According to r²SCAN, Mg2HfTi3O10 in Cm has an energy of formation of -3.33 eV per atom.
According to HSE06, Sc4Zn in I4/mmm (remark: doubtful: it includes the strain energy of another functional's geometry) has an energy of formation of -0.13 eV per atom.
According to r²SCAN, Be₂Zn₃Se₅ in R3m has an energy of formation of -0.84 eV per atom.
According to PET-OMAD-S (machine-learned potential), Sc2HfCu in P4/mmm has an energy of formation of -0.12 eV per atom.